First-principles data

tetragonal Mg4SnSiO8 in I-4 was studied in PBEsol+D3(BJ) (remark: doubtful), where its hole effective mass (harmonic mean over directions) equals 3.482 m₀.
Within GGA-PBEsol, SrNa6F8 in R-3 (remark: doubtful) is found to have a hole effective mass (harmonic mean over directions) of 2.688 m₀.
triclinic AsS5F in P1 was studied in BEEF-vdW (remark: doubtful: it relaxed to a cell whose proportions differ from the given one's by over 8%), where its hole effective mass (harmonic mean over directions) equals 0.681 m₀.
TlCdInI2Br4 in C2 was studied in GGA-PBEsol, where its hole effective mass (harmonic mean over directions) equals 0.763 m₀, its shear modulus (VRH average) equals 5.60 GPa, its VRH-averaged elastic modulus E equals 15.17 GPa, its highest zone-center phonon frequency of the computed cell equals 170.3 cm-1, its mixing energy relative to TlCdInBr6 and TlCdInI6 in the P312 structure equals -0.185 meV per atom and its Hill-averaged Poisson ratio equals 0.354.